binary-encounter-Bethe (BEB) theory on G0W0 levels//ωB97X-D3(BJ) predicts that gaseous Pd(OAc) (name: (acetato)palladium) (remark: not checked against measurements) has an electron-impact TICS at 10 eV of 0.106 Å², an electron-impact TICS at 12 eV of 0.893 Å², an electron-impact TICS at 15 eV of 2.56 Å², an electron-impact TICS at 20 eV of 5.68 Å², an electron-impact TICS at 30 eV of 10.0 Å² and an electron-impact TICS at 50 eV of 13.8 Å².

binary-encounter-Bethe (BEB) theory on G0W0 levels//ωB97X-D3(BJ) predicts that gaseous HfO2 (name: hafnium dioxide) (remark: not checked against measurements) has an electron-impact TICS at 10 eV of 0.0922 Å², an electron-impact TICS at 12 eV of 0.891 Å², an electron-impact TICS at 15 eV of 2.41 Å², an electron-impact TICS at 20 eV of 4.41 Å², an electron-impact TICS at 30 eV of 6.78 Å² and an electron-impact TICS at 50 eV of 8.75 Å².

binary-encounter-Bethe (BEB) theory on Hartree-Fock orbitals with an ωB97M-V threshold gives gaseous CuO (name: copper monoxide) (remark: not checked against measurements) an electron-impact TICS at 10 eV of 0.0305 Å².

binary-encounter-Bethe (BEB) theory on G0W0 levels//ωB97X-D3(BJ) gives gaseous BaI2 (name: barium diiodide) (remark: not checked against measurements; too low, as an outer core shell is left out) an electron-impact TICS at 10 eV of 1.32 Å², an electron-impact TICS at 12 eV of 4.46 Å², an electron-impact TICS at 15 eV of 8.30 Å², an electron-impact TICS at 20 eV of 12.4 Å², an electron-impact TICS at 30 eV of 16.5 Å² and an electron-impact TICS at 50 eV of 17.6 Å².

binary-encounter-Bethe (BEB) theory on G0W0 levels//ωB97X-D3(BJ) predicts that gaseous CoCl2(PH3) (name: dichloro(phosphine)cobalt) (remark: not checked against measurements) has an electron-impact TICS at 10 eV of 0.00106 Å², an electron-impact TICS at 12 eV of 0.508 Å², an electron-impact TICS at 15 eV of 2.32 Å², an electron-impact TICS at 20 eV of 5.47 Å², an electron-impact TICS at 30 eV of 9.84 Å² and an electron-impact TICS at 50 eV of 13.5 Å².

binary-encounter-Bethe (BEB) theory on G0W0 levels//ωB97X-D3(BJ) gives gaseous SnCl2(SMe2) (name: dichloro(dimethyl sulfide)tin) (remark: not checked against measurements) an electron-impact TICS at 10 eV of 0.242 Å², an electron-impact TICS at 12 eV of 1.43 Å², an electron-impact TICS at 15 eV of 4.50 Å², an electron-impact TICS at 20 eV of 9.78 Å², an electron-impact TICS at 30 eV of 16.6 Å² and an electron-impact TICS at 50 eV of 21.3 Å².